Computed values

[PBEsol] ZrWMoN2 (No. 9), neutral B interstitial (B_i), 30-atom host supercell, chemical potentials taken from the elemental phases: formation energy = 0.50 eV
[r²SCAN] ordered In0.125Ga0.875P0.125Sb0.875 (No. 8), neutral Sb vacancy defect (Vac_Sb) (site 3 of 7), 32-atom host supercell, chemical potentials taken from the elemental phases: formation energy = 3.00 eV
[HSE06] Nb2PtPd9 (P4/mmm), neutral Pt-on-Pd antisite (site 3 of 4), 24-atom cell, from the pure elements (remark: doubtful: it includes the strain energy of another functional's geometry): formation energy = -0.36 eV
[r²SCAN] Ta5Rh (Cmmm), neutral Ta vacancy (next to 4 Rh and 4 Ta), 36-atom cell, Ta-rich: formation energy = 3.13 eV
[r²SCAN] Mg3Ag3Sn (No. 176), neutral Sn vacancy defect (Vac_Sn), 28-atom host supercell, chemical potentials taken from the elemental phases: formation energy = 1.20 eV
[PBEsol] Ti3WGeSi7 (P2), neutral Ti vacancy (next to 10 Si, 2 Ti and 2 W), 36-atom cell, from the pure elements: formation energy = 3.81 eV
[r²SCAN+rVV10] KPbP (No. 186), neutral antisite P on the Pb sublattice (P_Pb), 24-atom host supercell, chemical potentials taken from the elemental phases: formation energy = 0.93 eV
[r²SCAN] CaAgAsO4 (Cmcm), neutral As-on-Ag antisite, 28-atom cell, from the pure elements: formation energy = 2.35 eV
[PET-OMat-S (machine-learned potential)] Au7Cu2 (No. 189), neutral B interstitial (B_i), 27-atom supercell, Au-rich conditions: formation energy = 1.28 eV
[MACE-MPA-0 (machine-learned potential)] ordered In0.8Al0.2Sb (No. 82), neutral Al vacancy defect (Vac_Al), 40-atom host supercell, chemical potentials taken from the elemental phases: formation energy = 1.21 eV
[r²SCAN] Na2ThF6 (No. 162), neutral F vacancy defect (Vac_F), 27-atom host supercell, chemical potentials taken from the elemental phases: formation energy = 6.74 eV
[PBEsol] Zr2V3Ir (P63/mmc), neutral Zr vacancy, 36-atom cell, from the pure elements: formation energy = 4.94 eV
[LDA] ordered GaP0.625As0.375 (No. 1), neutral Ga vacancy defect (Vac_Ga) (site 1 of 8), 32-atom host supercell, chemical potentials taken from the elemental phases (remark: doubtful: it includes the strain energy of another functional's geometry): formation energy = 4.27 eV
[SOGGA] MoPtNi2 (No. 139), neutral Ni vacancy defect (Vac_Ni), 32-atom host supercell, chemical potentials taken from the elemental phases: formation energy = 2.03 eV
[vdW-DF2] Hf5ZrN5 (No. 12), neutral N vacancy defect (Vac_N) (site 1 of 3), 33-atom host supercell, chemical potentials taken from the elemental phases (remark: doubtful: it includes the strain energy of another functional's geometry): formation energy = 3.76 eV
[PBEsol] Zr5C4N (Immm), neutral Zr vacancy (site 3 of 3), 30-atom cell, from the pure elements: formation energy = 8.03 eV
[r²SCAN] HgCr2O4 (mercury chromite) (No. 141), neutral H interstitial (H_i), 28-atom host supercell, chemical potentials taken from the elemental phases: formation energy = 1.44 eV
[HSE06] La2IrPt3Ga4 (P-4m2), neutral Ga interstitial, 30-atom cell, from the pure elements (remark: doubtful: it includes the strain energy of another functional's geometry): formation energy = 1.57 eV
[HSE06] ordered AlP0.2Sb0.8 (No. 82), neutral antisite Sb on the Al sublattice (Sb_Al) (next to 4 Sb), 40-atom host supercell, chemical potentials taken from the elemental phases (remark: doubtful: it includes the strain energy of another functional's geometry): formation energy = 2.12 eV
[MACE-MPA-0+D3(BJ) (machine-learned potential)] Cs2PtH4 (No. 136), neutral H vacancy defect (Vac_H) (site 2 of 2), 28-atom host supercell, chemical potentials taken from the elemental phases: formation energy = 1.36 eV
[HSE06] Cu6SnO8 (No. 225), neutral antisite Sn on the Cu sublattice (Sn_Cu), 30-atom host supercell, chemical potentials taken from the elemental phases (remark: doubtful: it includes the strain energy of another functional's geometry): formation energy = -0.64 eV
[HSE06] In2Ga2Al3Sb7 (No. 1), neutral antisite Ga on the In sublattice (Ga_In) (site 1 of 2), 28-atom host supercell, chemical potentials taken from the elemental phases (remark: doubtful: it includes the strain energy of another functional's geometry): formation energy = -0.02 eV
[HSE06] Ta5VC3 (No. 156), neutral Ta vacancy defect (Va_Ta) (site 3 of 5), 36-atom host supercell, chemical potentials taken from the elemental phases (remark: doubtful: it includes the strain energy of another functional's geometry): formation energy = 5.49 eV
[HSE06] ordered SnGe1.5Si0.5N4 (No. 160), neutral Sn vacancy defect (Vac_Sn) (6-fold site), 28-atom host supercell, chemical potentials taken from the elemental phases (remark: doubtful: it includes the strain energy of another functional's geometry): formation energy = 7.37 eV
[PBEsol] KCu2BiCl6 (P-1), neutral Cl vacancy, 30-atom cell, from the pure elements: formation energy = 2.61 eV
[r²SCAN] Ni3Sn7 (Im-3m), neutral Sn vacancy (7-fold site), 40-atom cell, Sn-rich (remark: doubtful): formation energy = -0.32 eV
[r²SCAN] Mg2ScCu9 (No. 12), neutral antisite Cu on the Mg sublattice (Cu_Mg), 36-atom host supercell, chemical potentials taken from the elemental phases: formation energy = 0.81 eV
[PET-OMat-S (machine-learned potential)] LaPt3Sn (No. 99), neutral interstitial La (La_i), 30-atom host supercell, chemical potentials taken from the elemental phases: formation energy = -0.98 eV
[SCAN+rVV10] Al2Se5 (No. 12), neutral Se vacancy defect (Vac_Se) (3-fold site), 42-atom supercell, Se-rich conditions (remark: doubtful: it includes the strain energy of another functional's geometry): formation energy = 3.54 eV
[WC] BaAg2Sn3 (No. 191), neutral Ag vacancy defect (Vac_Ag), 36-atom host supercell, chemical potentials taken from the elemental phases (remark: doubtful: it includes the strain energy of another functional's geometry): formation energy = 0.07 eV
[HSE06] ordered CaCuP0.5As0.5 (No. 187), neutral P vacancy defect (Vac_P), 24-atom host supercell, chemical potentials taken from the elemental phases (remark: doubtful: it includes the strain energy of another functional's geometry): formation energy = 4.15 eV
[r²SCAN] Hf2ZnC (No. 11), neutral interstitial Hf (Hf_i), 32-atom host supercell, chemical potentials taken from the elemental phases: formation energy = 2.47 eV